SrS, Schottky pair, rock-salt / HSE (remark: not checked against measurements) / defect formation energy (components far apart, each fully charged): 5.28 eV
fluorite-type CaF2, fluorine Frenkel pair / HSE / defect formation energy (components far apart, each fully charged): 2.55 eV
rock-salt RbBr, Schottky pair / r²SCAN / defect formation energy (components far apart, each fully charged): 2.14 eV